| compound | space group | system | theory | remark | E_f [eV] |
|---|---|---|---|---|---|
| Ca2Mg5As3N2 | I4/mmm, #139 | neutral vacancy on the Mg sublattice (site 2 of 2), 24-atom supercell, elemental reference states | MACE-MPA-0 (machine-learned potential) | - | 3.33 |
| RhCu2Zn5 | C2/m | neutral Rh-on-Zn antisite (next to 4 Cu, 2 Rh and 6 Zn), 32-atom cell, from the pure elements | BEEF-vdW | doubtful: it includes the strain energy of another functional's geometry | -0.03 |
| Rb2NaIrCl6 | I4/m | neutral Cl vacancy (6-fold site), 30-atom cell, from the pure elements | hybrid DFT (HSE06) | doubtful: it includes the strain energy of another functional's geometry | 2.67 |
| AcZnPO | R-3m | neutral O interstitial, 32-atom cell, from the pure elements | DFT (r2SCAN) | doubtful | -2.24 |
| K2TlSbCl6 | R3, #146 | neutral vacancy on the K sublattice (site 1 of 2), 30-atom supercell, elemental reference states | hybrid DFT (HSE06) | doubtful: it includes the strain energy of another functional's geometry | 4.18 |
| YPd3Al2 | P63/mmc, #194 | neutral vacancy on the Al sublattice, 36-atom supercell, elemental reference states | hybrid DFT (HSE06) | doubtful: it includes the strain energy of another functional's geometry | 2.44 |
| Hf2TiTe6 | P-3m1, #164 | neutral vacancy on the Ti sublattice, 36-atom supercell, elemental reference states | r2SCAN+D3(BJ) | - | 3.88 |
| Ca2Cu3ZnGa4 | P-4m2 | neutral Zn-on-Ga antisite (site 1 of 3), 30-atom cell, from the pure elements | DFT (r2SCAN) | - | 0.37 |